Computed values

At the r2SCAN+rVV10 level, ordered Mn4OsSi0.5Ge0.5 (C2/m, monoclinic) (remark: doubtful: it includes the strain energy of another functional's geometry) shows an enthalpy of mixing ΔH_mix from the Cmmm end members Mn4OsGe and Mn4OsSi of 2.933 meV atom⁻¹.